Calculated properties

Formula	Functional	Remark	Result
a-Al0.7Hf0.3ON0.43 on top of 4H-SiC	r2SCAN with hybrid band edges	a learned potential made the glass	valence-band offset ΔEv (barrier for holes) 1.557 eV
R-3m BaTiF6(11-20) on Fm-3m NaBr(110)	r2SCAN+rVV10	-	work of separation W_sep 0.24 J/m2; minimum interfacial distance 2.36 Å; dipole-induced potential shift at the interface -0.21 eV
InGaP2(110) contacted by Ni3Sn4	r2SCAN with HSE06 band edges	this method failed its lab check	Schottky barrier to the conduction band 0.98 eV; Schottky barrier to the valence band 0.75 eV
LiCl(110) (rock salt structure) covered by Bi(0001)	r2SCAN+rVV10 with HSE06 band edges	-	Schottky barrier to the conduction band 4.13 eV